First-principles data

Q: What does PBEsol give for Bi substituting for S (site 1 of 4) in CdZnSSe in Pm (25% Bi)?
A: The theoretical energy gap between occupied and unoccupied states is 0.000 eV.

Task: estimate the r2SCAN result for In replacing Hg (site 1 of 2) in Hg₂ZnTe₃ in P3m1, No. 156 (1 in 8).
Answer: theoretical energy gap between occupied and unoccupied states 0.000 eV

Task: estimate the DD-r²SCANH result for As substituting for Se in W2SeTe3 in P-3m1 (1 in 8) (remark: doubtful: the step to a band edge, which was taken from another method's bands, may not hold here).
Answer: theoretical energy gap between occupied and unoccupied states 0.000 eV

Task: estimate the BEEF-vdW result for P replacing N (site 3 of 4) in Sc₆GaN₇ in I4/mmm, No. 139 (7.14% P).
Answer: theoretical energy gap between occupied and unoccupied states 0.000 eV

Task: estimate the r2SCAN result for neutral antisite Sc on the Tl sublattice in Na₂ScTlCl₆ in R3, No. 146 (40-atom cell).
Answer: theoretical energy gap between occupied and unoccupied states 0.000 eV

Task: estimate the HSE06+D3(BJ) result for Bi replacing Sn in Hf₂ZrSnSe₈ in P3m1, No. 156 (1 in 4).
Answer: theoretical energy gap between occupied and unoccupied states 0.000 eV

Q: What does HSE06 give for Fe replacing Sn in β-SnTe (1 in 16) (remark: doubtful: the moment doesn't fit the electron count, so bands are partly filled on this k-mesh)?
A: The theoretical energy gap between occupied and unoccupied states is 0.000 eV, the total spin moment per cell is 4.244 Bohr magnetons and the largest local spin magnetic moment μ_spin is 3.511 Bohr magnetons.

Q: What does HSE06 give for a neutral P-on-Ga antisite (site 2 of 5) in In3Ga5P7As in Cm (32-atom cell)?
A: The theoretical energy gap between occupied and unoccupied states is 0.000 eV.

Task: estimate the HSE06 result for As substituting for Sn in kesterite Cu2ZnSnSe4 in I-4 (1 in 5).
Answer: theoretical energy gap between occupied and unoccupied states 0.170 eV, total spin moment per cell 1 Bohr magnetons and largest local spin magnetic moment μ_spin 0.122 Bohr magnetons

Task: estimate the HSE06 result for vesignieite (BaH₂Cu₃V₂O₁₀) in C2/m, No. 12 (remark: not the ground state).
Answer: theoretical energy gap between occupied and unoccupied states 3.167 eV and largest local spin magnetic moment μ_spin 0.784 Bohr magnetons

Task: estimate the PBEsol result for a neutral Cd vacancy (next to 4 Te) in Cd2Hg2STe3 in P3m1 (32-atom cell).
Answer: theoretical energy gap between occupied and unoccupied states 0.000 eV

Task: estimate the r²SCAN+D3(BJ) result for W₃MoS₄Se₂Te₂ in P3m1, No. 156.
Answer: theoretical energy gap between occupied and unoccupied states 0.000 eV